Formula & Symmetry & Theory & Result \\
\hline
Al2TaHf & No. 65 & PET-OMAD-S (machine-learned potential) & Hill-averaged shear modulus G_H 64.71 GPa; Young's modulus E in the Hill approximation 166.7 GPa; Poisson's ratio (Hill) 0.288; polycrystalline longitudinal elastic wave velocity v_l 4.670 km s⁻¹; transverse wave speed c_T in a polycrystalline solid 2.550 km s⁻¹; Debye characteristic temperature from elastic data 327.7 K \\
LaLuO3 (lanthanum lutetium oxide) & No. 187 & PET-OMat-S+D3(BJ) (machine-learned potential) & Hill-averaged shear modulus G_H 33.20 GPa; Young's modulus E in the Hill approximation 90.32 GPa; C11 140.4 GPa; C12 97.53 GPa; C13 49.81 GPa; C33 322.4 GPa \\
CsRb2YI6 & R3 & PET-MAD-S 1.6+D3(BJ) (machine-learned potential) & Hill-averaged shear modulus G_H 2.53 GPa; Young's modulus E in the Hill approximation 7.02 GPa; C11 16.54 GPa; C12 11.31 GPa; C13 8.38 GPa; C33 9.77 GPa \\
NbLu2PO8 & No. 111 & MACE-MPA-0+D3(BJ) (machine-learned potential) & Hill-averaged shear modulus G_H 35.97 GPa; Young's modulus E in the Hill approximation 101.0 GPa; highest phonon frequency at q = 0 for the cell used in the calculation 907.1 1/cm; Poisson's ratio (Hill) 0.404; polycrystalline longitudinal elastic wave velocity v_l 5.457 km s⁻¹; transverse wave speed c_T in a polycrystalline solid 2.188 km s⁻¹ \\
Cu3Rh2Ba & No. 191 & SevenNet-0 (machine-learned potential) & Hill-averaged shear modulus G_H 41.37 GPa; Young's modulus E in the Hill approximation 108.6 GPa; C11 116.8 GPa; C12 60.07 GPa; C13 89.72 GPa; C33 232.2 GPa \\
Ga3InP3Sb & No. 156 & optPBE-vdW & Hill-averaged shear modulus G_H 33.40 GPa; Young's modulus E in the Hill approximation 84.03 GPa; C11 103.7 GPa; C12 40.50 GPa; C13 25.27 GPa; C33 131.6 GPa \\
CuTl3P2Te2 & P-4m2 & PBEsol & Hill-averaged shear modulus G_H 19.59 GPa; Young's modulus E in the Hill approximation 51.94 GPa; C11 77.15 GPa; C12 30.78 GPa; C13 41.03 GPa; C33 66.41 GPa \\
NiHf2La & No. 123 & PET-OMat-S (machine-learned potential) & Hill-averaged shear modulus G_H 31.46 GPa; Young's modulus E in the Hill approximation 82.74 GPa; C11 137.0 GPa; C12 45.57 GPa; C13 52.72 GPa; C33 99.90 GPa \\
Ca4Au4AsP3 & Imm2 & PET-OMat-S+D3(BJ) (machine-learned potential) & Hill-averaged shear modulus G_H 37.96 GPa; Young's modulus E in the Hill approximation 97.89 GPa; highest phonon frequency at q = 0 for the cell used in the calculation 318.8 1/cm; alloy formation enthalpy from the P63mc parent compounds CaAuAs and CaAuP 3.732 meV atom⁻¹; Poisson's ratio (Hill) 0.289; polycrystalline longitudinal elastic wave velocity v_l 4.127 km s⁻¹ \\
LuScO2 & R-3m & PBEsol & Hill-averaged shear modulus G_H 59.11 GPa; Young's modulus E in the Hill approximation 154.2 GPa; C11 195.3 GPa; C12 70.89 GPa; C13 97.67 GPa; C33 294.1 GPa \\
Mo3Nb5 & No. 123 & PET-OMat-S (machine-learned potential) & Hill-averaged shear modulus G_H 45.54 GPa; Young's modulus E in the Hill approximation 126.9 GPa; C11 313.1 GPa; C12 143.5 GPa; C13 142.2 GPa; C33 300.8 GPa \\
BaLi4Sb2 & No. 166 & PET-MAD-S 1.6 (machine-learned potential) & Hill-averaged shear modulus G_H 22.87 GPa; Young's modulus E in the Hill approximation 54.28 GPa; C11 68.64 GPa; C12 11.14 GPa; C13 9.31 GPa; C33 63.52 GPa \\
Sn5SSe4 & No. 139 & PBEsol & Hill-averaged shear modulus G_H 30.32 GPa; Young's modulus E in the Hill approximation 77.29 GPa; C11 95.93 GPa; C12 63.50 GPa; C13 12.22 GPa; C33 146.7 GPa \\
Cd4As3P5 & No. 3 & PET-OMAD-S (machine-learned potential) & Hill-averaged shear modulus G_H 23.49 GPa; Young's modulus E in the Hill approximation 60.29 GPa; highest phonon frequency at q = 0 for the cell used in the calculation 439.5 1/cm; alloy formation enthalpy from the I4122 parent compounds CdAs2 and CdP2 17.03 meV atom⁻¹; Poisson's ratio (Hill) 0.283; polycrystalline longitudinal elastic wave velocity v_l 3.931 km s⁻¹ \\
Zn5Hg2MgS8 & No. 156 & PET-OMAD-S+D3(BJ) (machine-learned potential) & Hill-averaged shear modulus G_H 24.46 GPa; Young's modulus E in the Hill approximation 65.94 GPa; C11 102.9 GPa; C12 57.21 GPa; C13 50.31 GPa; C33 131.5 GPa \\
Co5Nb & No. 65 & MACE-MPA-0 (machine-learned potential) & Hill-averaged shear modulus G_H 100.6 GPa; Young's modulus E in the Hill approximation 259.3 GPa; Poisson's ratio (Hill) 0.289; polycrystalline longitudinal elastic wave velocity v_l 6.128 km s⁻¹; transverse wave speed c_T in a polycrystalline solid 3.339 km s⁻¹; Debye characteristic temperature from elastic data 485.8 K \\